BiSb<sub>3</sub>Se<sub>3</sub>STe<sub>2</sub>, ultrathin sheet by PBE -> E<sub>mix</sub> (reference: BiSb<sub>3</sub>Se<sub>4</sub>Te<sub>2</sub> and BiSb<sub>3</sub>S<sub>4</sub>Te<sub>2</sub> sheets of the same type) 2.098 meV per atom
BiSb<sub>3</sub>SeS<sub>3</sub>Te<sub>2</sub>, ultrathin sheet by PET-OMat-S (machine-learned potential) -> E<sub>mix</sub> (reference: BiSb<sub>3</sub>Se<sub>4</sub>Te<sub>2</sub> and BiSb<sub>3</sub>S<sub>4</sub>Te<sub>2</sub> sheets of the same type) 0.133 meV per atom
BiSb<sub>3</sub>Se<sub>2</sub>S<sub>2</sub>Te<sub>2</sub>, ultrathin sheet by PET-OMat-S (machine-learned potential) -> E<sub>mix</sub> (reference: BiSb<sub>3</sub>Se<sub>4</sub>Te<sub>2</sub> and BiSb<sub>3</sub>S<sub>4</sub>Te<sub>2</sub> sheets of the same type) 4.714 meV per atom